Simulation summary

When tetragonal MgZrMo in P4/nmm is calculated with r2SCAN meta-GGA, the mean interband ε″ (800–2500 nm) is 45. We ran r2SCAN meta-GGA on tetragonal CoIr in I41/amd and found that its mean interband ε″ (800–2500 nm) is 57. We ran r2SCAN meta-GGA on orthorhombic Y2AgGe3 in Fmmm and found that its mean interband ε″ (800–2500 nm) is 28. We ran r2SCAN meta-GGA on Co2NiPt in I-4m2 and found that its mean interband ε″ (800–2500 nm) is 44. When ZrNiCuAl in P63mc is calculated with r2SCAN meta-GGA, the mean interband ε″ (800–2500 nm) is 26. When Ca6Ni2Au in Immm is calculated with r2SCAN meta-GGA, the mean interband ε″ (800–2500 nm) is 36. When Ag2AuZn3 in Fmmm is calculated with r2SCAN meta-GGA, the mean interband ε″ (800–2500 nm) is 36. We ran r2SCAN meta-GGA on monoclinic Pt6Cu5In in P2/m and found that its mean interband ε″ (800–2500 nm) is 31. When Cu2TiIn in P63/mmc is calculated with r2SCAN meta-GGA, the mean interband ε″ (800–2500 nm) is 27. We ran r²SCAN+rVV10 on monoclinic Hf4PTe5 in C2/m and found that its mean interband ε″ (800–2500 nm) is 11. We ran r2SCAN meta-GGA on tetragonal Y2Ir4CuP3 in P-4m2 and found that its mean interband ε″ (800–2500 nm) is 23. When orthorhombic La3P in Pnma is calculated with r²SCAN+rVV10, the mean interband ε″ (800–2500 nm) is 50. When tetragonal ScNi2RhB in P4/mmm is calculated with r2SCAN meta-GGA, the mean interband ε″ (800–2500 nm) is 22. When monoclinic Sr3Mg7Ge4 in C2/m is calculated with r2SCAN meta-GGA, the mean interband ε″ (800–2500 nm) is 21. We ran r2SCAN meta-GGA on tetragonal BaIrAgGa2 in P4/mmm and found that its mean interband ε″ (800–2500 nm) is 2.8. When tetragonal LaEu2SnN in P4/mmm is calculated with r²SCAN+rVV10, the mean interband ε″ (800–2500 nm) is 16.